the gas-phase reaction GaH2(iPr) → GaH3 + propene was studied in transition-state theory on PBE0-D3(BJ) (remark: not checked against measurements), where its log10 k∞ (s⁻¹) at 200 °C equals -1.6, its log10 k∞ (s⁻¹) at 300 °C equals 0.9 and its log10 k∞ (s⁻¹) at 400 °C equals 2.7.
the gas-phase reaction AlH2(OEt) → AlH + EtOH was studied in transition-state theory on ωB97M-V//PBE0-D3(BJ) (remark: not checked against measurements), where its log10 k∞ (s⁻¹) at 200 °C equals -19.6, its log10 k∞ (s⁻¹) at 300 °C equals -13.8 and its log10 k∞ (s⁻¹) at 400 °C equals -9.7.
the gas-phase reaction AlH2(hmds) → AlH + SiMe3(NHSiMe3) (hmds: bis(trimethylsilyl)amido) was studied in transition-state theory on PBE0-D3(BJ) (remark: not checked against measurements), where its log10 k∞ (s⁻¹) at 200 °C equals -17.4, its log10 k∞ (s⁻¹) at 300 °C equals -12.0 and its log10 k∞ (s⁻¹) at 400 °C equals -8.2.
the gas-phase reaction SeH(OiPr) → Se + iPrOH was studied in transition-state theory on r2SCAN-D4//PBE0-D3(BJ) (remark: not checked against measurements; the products need a change of spin), where its log10 k∞ (s⁻¹) at 200 °C equals -4.1, its log10 k∞ (s⁻¹) at 300 °C equals -1.0 and its log10 k∞ (s⁻¹) at 400 °C equals 1.1.
Within transition-state theory on r2SCAN-D4//PBE0-D3(BJ), the gas-phase reaction SnMe3(OEt) → SnMe3(OH) + C2H4 (remark: not checked against measurements) is found to have a log10 k∞ (s⁻¹) at 200 °C of -13.2, a log10 k∞ (s⁻¹) at 300 °C of -8.5 and a log10 k∞ (s⁻¹) at 400 °C of -5.1.
Within transition-state theory on CCSD(T)//PBE0-D3(BJ), the gas-phase reaction W(OMe)6 → WH(OMe)5 + HCHO (remark: not checked against measurements) is found to have a log10 k∞ (s⁻¹) at 200 °C of -13.4, a log10 k∞ (s⁻¹) at 300 °C of -8.7 and a log10 k∞ (s⁻¹) at 400 °C of -5.4.
Within transition-state theory on ωB97M-V//PBE0-D3(BJ), the gas-phase reaction GeCl3(OtBu) → GeCl3(OH) + Me2C=CH2 (remark: not checked against measurements) is found to have a log10 k∞ (s⁻¹) at 200 °C of -7.9, a log10 k∞ (s⁻¹) at 300 °C of -4.1 and a log10 k∞ (s⁻¹) at 400 °C of -1.4.
the gas-phase reaction TaO(NMe2)3 → Ta(O)H(NMe2)2 + MeN=CH2 was studied in transition-state theory on ωB97M-V//PBE0-D3(BJ) (remark: not checked against measurements), where its log10 k∞ (s⁻¹) at 200 °C equals -8.4, its log10 k∞ (s⁻¹) at 300 °C equals -4.6 and its log10 k∞ (s⁻¹) at 400 °C equals -1.9.
the gas-phase reaction Si(NEt2)(OMe)3 → Si(NHEt)(OMe)3 + C2H4 was studied in transition-state theory on PBE0-D3(BJ) (remark: not checked against measurements), where its log10 k∞ (s⁻¹) at 200 °C equals -18.4, its log10 k∞ (s⁻¹) at 300 °C equals -12.9 and its log10 k∞ (s⁻¹) at 400 °C equals -9.0.
the gas-phase reaction SiH3(NSi2H6) → SiH2 + disilazane (NSi2H6: disilylamido) was studied in transition-state theory on CCSD(T)//PBE0-D3(BJ) (remark: not checked against measurements), where its log10 k∞ (s⁻¹) at 200 °C equals -19.6, its log10 k∞ (s⁻¹) at 300 °C equals -13.8 and its log10 k∞ (s⁻¹) at 400 °C equals -9.6.
the gas-phase reaction TeH(vinyl) → Te + C2H4 was studied in transition-state theory on r2SCAN-D4//PBE0-D3(BJ) (remark: not checked against measurements; the products need a change of spin), where its log10 k∞ (s⁻¹) at 200 °C equals -0.5, its log10 k∞ (s⁻¹) at 300 °C equals 1.8 and its log10 k∞ (s⁻¹) at 400 °C equals 3.5.
the gas-phase reaction VO(OtBu)3 → VO(OH)(OtBu)2 + Me2C=CH2 was studied in transition-state theory on r2SCAN-D4//PBE0-D3(BJ) (remark: not checked against measurements), where its log10 k∞ (s⁻¹) at 200 °C equals -8.3, its log10 k∞ (s⁻¹) at 300 °C equals -4.3 and its log10 k∞ (s⁻¹) at 400 °C equals -1.5.
the gas-phase reaction Al(nPr)Cl2 → AlHCl2 + propene was studied in transition-state theory on ωB97M-V//PBE0-D3(BJ) (remark: not checked against measurements), where its log10 k∞ (s⁻¹) at 200 °C equals -2.9, its log10 k∞ (s⁻¹) at 300 °C equals -0.1 and its log10 k∞ (s⁻¹) at 400 °C equals 1.8.
Within transition-state theory on PBE0-D3(BJ), the gas-phase reaction BH2(NEtMe) → BH + HNEtMe (remark: not checked against measurements; the saddle lies below the separated products) is found to have a log10 k∞ (s⁻¹) at 200 °C of -40.3, a log10 k∞ (s⁻¹) at 300 °C of -30.1 and a log10 k∞ (s⁻¹) at 400 °C of -23.0.
the gas-phase reaction SnCl3(OMe) → SnHCl3 + HCHO was studied in transition-state theory on r2SCAN-D4//PBE0-D3(BJ) (remark: not checked against measurements), where its log10 k∞ (s⁻¹) at 200 °C equals -10.9, its log10 k∞ (s⁻¹) at 300 °C equals -6.6 and its log10 k∞ (s⁻¹) at 400 °C equals -3.7.
the gas-phase reaction Ge(OtBu)4 → Ge(OH)(OtBu)3 + Me2C=CH2 was studied in transition-state theory on ωB97M-V//PBE0-D3(BJ) (remark: not checked against measurements), where its log10 k∞ (s⁻¹) at 200 °C equals -11.1, its log10 k∞ (s⁻¹) at 300 °C equals -6.7 and its log10 k∞ (s⁻¹) at 400 °C equals -3.5.
the gas-phase reaction PH2(NEtMe) → PH3 + MeN=CHMe was studied in transition-state theory on CCSD(T)//PBE0-D3(BJ) (remark: not checked against measurements), where its log10 k∞ (s⁻¹) at 200 °C equals -24.2, its log10 k∞ (s⁻¹) at 300 °C equals -17.6 and its log10 k∞ (s⁻¹) at 400 °C equals -13.0.
the gas-phase reaction Si(NMe2)3(StBu) → Si(NMe2)3(SH) + Me2C=CH2 was studied in transition-state theory on r2SCAN-D4//PBE0-D3(BJ) (remark: not checked against measurements), where its log10 k∞ (s⁻¹) at 200 °C equals -6.9, its log10 k∞ (s⁻¹) at 300 °C equals -3.2 and its log10 k∞ (s⁻¹) at 400 °C equals -0.6.
the gas-phase reaction Al(NiPr2)3 → Al(NHiPr)(NiPr2)2 + propene was studied in transition-state theory on ωB97M-V//PBE0-D3(BJ) (remark: not checked against measurements), where its log10 k∞ (s⁻¹) at 200 °C equals -17.1, its log10 k∞ (s⁻¹) at 300 °C equals -11.8 and its log10 k∞ (s⁻¹) at 400 °C equals -8.1.
the gas-phase reaction B(NHMe)3 → BH(NHMe)2 + HN=CH2 was studied in transition-state theory on ωB97M(2)//PBE0-D3(BJ) (remark: not checked against measurements), where its log10 k∞ (s⁻¹) at 200 °C equals -23.0, its log10 k∞ (s⁻¹) at 300 °C equals -16.7 and its log10 k∞ (s⁻¹) at 400 °C equals -12.3.
the gas-phase reaction HfCp(NMe2)3 → HfCpH(NMe2)2 + MeN=CH2 was studied in transition-state theory on PBE0-D3(BJ) (remark: not checked against measurements), where its log10 k∞ (s⁻¹) at 200 °C equals -9.8, its log10 k∞ (s⁻¹) at 300 °C equals -5.9 and its log10 k∞ (s⁻¹) at 400 °C equals -3.1.
the gas-phase reaction GaH2(NiPr2) → GaH + HNiPr2 was studied in transition-state theory on ωB97M-V//PBE0-D3(BJ) (remark: not checked against measurements), where its log10 k∞ (s⁻¹) at 200 °C equals -14.0, its log10 k∞ (s⁻¹) at 300 °C equals -9.2 and its log10 k∞ (s⁻¹) at 400 °C equals -5.8.
the gas-phase reaction SiF3(NiPr2) → SiHF3 + iPrN=CMe2 was studied in transition-state theory on ωB97M-V//PBE0-D3(BJ) (remark: not checked against measurements), where its log10 k∞ (s⁻¹) at 200 °C equals -17.6, its log10 k∞ (s⁻¹) at 300 °C equals -12.2 and its log10 k∞ (s⁻¹) at 400 °C equals -8.5.
Within transition-state theory on r2SCAN-D4//PBE0-D3(BJ), the gas-phase reaction BiH2(iPr) → BiH + C3H8 (remark: not checked against measurements; the products need a change of spin) is found to have a log10 k∞ (s⁻¹) at 200 °C of -2.1, a log10 k∞ (s⁻¹) at 300 °C of 0.6 and a log10 k∞ (s⁻¹) at 400 °C of 2.6.
the gas-phase reaction AlH2(NEt2) → AlH2(NHEt) + C2H4 was studied in transition-state theory on r2SCAN-D4//PBE0-D3(BJ) (remark: not checked against measurements), where its log10 k∞ (s⁻¹) at 200 °C equals -19.2, its log10 k∞ (s⁻¹) at 300 °C equals -13.4 and its log10 k∞ (s⁻¹) at 400 °C equals -9.3.
Within transition-state theory on ωB97M(2)//PBE0-D3(BJ), the gas-phase reaction Zn(vinyl)Cl → ZnHCl + C2H2 (remark: not checked against measurements) is found to have a log10 k∞ (s⁻¹) at 200 °C of -15.4, a log10 k∞ (s⁻¹) at 300 °C of -10.3 and a log10 k∞ (s⁻¹) at 400 °C of -6.7.
Within transition-state theory on r2SCAN-D4//PBE0-D3(BJ), the gas-phase reaction Ti(NHtBu)4 → Ti(NH2)(NHtBu)3 + Me2C=CH2 (remark: not checked against measurements) is found to have a log10 k∞ (s⁻¹) at 200 °C of -14.7, a log10 k∞ (s⁻¹) at 300 °C of -9.8 and a log10 k∞ (s⁻¹) at 400 °C of -6.4.
the gas-phase reaction TiCl3(OiPr) → TiHCl3 + Me2CO was studied in transition-state theory on ωB97M-V//PBE0-D3(BJ) (remark: not checked against measurements; the saddle lies below the separated products; a structure keeps a stray imaginary mode), where its log10 k∞ (s⁻¹) at 200 °C equals -8.5, its log10 k∞ (s⁻¹) at 300 °C equals -4.6 and its log10 k∞ (s⁻¹) at 400 °C equals -1.9.
the gas-phase reaction Ga(NMe2)3 → GaH(NMe2)2 + MeN=CH2 was studied in transition-state theory on CCSD(T)//PBE0-D3(BJ) (remark: not checked against measurements), where its log10 k∞ (s⁻¹) at 200 °C equals -7.8, its log10 k∞ (s⁻¹) at 300 °C equals -4.1 and its log10 k∞ (s⁻¹) at 400 °C equals -1.4.
Within transition-state theory on CCSD(T)//PBE0-D3(BJ), the gas-phase reaction TiCl3(NHEt) → TiHCl3 + HN=CHMe (remark: not checked against measurements; the saddle lies below the separated products) is found to have a log10 k∞ (s⁻¹) at 200 °C of -8.2, a log10 k∞ (s⁻¹) at 300 °C of -4.5 and a log10 k∞ (s⁻¹) at 400 °C of -1.9.
the gas-phase reaction Ga(nPr)3 → GaH(nPr)2 + propene was studied in transition-state theory on ωB97M-V//PBE0-D3(BJ) (remark: not checked against measurements), where its log10 k∞ (s⁻¹) at 200 °C equals -2.0, its log10 k∞ (s⁻¹) at 300 °C equals 0.8 and its log10 k∞ (s⁻¹) at 400 °C equals 2.7.
the gas-phase reaction Zn(nBu)Cl → ZnHCl + C4H8 (C4H8: 1-butene) was studied in transition-state theory on PBE0-D3(BJ) (remark: not checked against measurements), where its log10 k∞ (s⁻¹) at 200 °C equals -9.5, its log10 k∞ (s⁻¹) at 300 °C equals -5.6 and its log10 k∞ (s⁻¹) at 400 °C equals -2.8.